## HgIn₂ZrBr₆ [R3, rhombohedral]
r2SCAN+rVV10 shifted to the HSE06 gap results
n_o(589 nm): 2.38
refractive index along the c axis at 589 nm: 2.49

## BaAg₂SnSe₂S₂ [C2, monoclinic]
r2SCAN+rVV10 shifted to the HSE06 gap results
index of refraction along b at a wavelength of 589 nm: 2.64
refractive index for 589 nm light polarised at an angle of 16° to the a-axis: 2.87
index of refraction at 589 nm for light polarized 27° from the c-axis: 2.92

## Y₉Al₅S₂₁ [R3, rhombohedral]
r2SCAN shifted to the HSE06 gap results
n_o(589 nm): 2.59
refractive index along the c axis at 589 nm: 2.58

## Cd₃MnTe₄ [Pmm2, orthorhombic]
r2SCAN+rVV10 shifted to the HSE06 gap results
n_a(589 nm): 3.09
index of refraction along b at a wavelength of 589 nm: 3.07
refractive index along the c axis at 589 nm: 3.08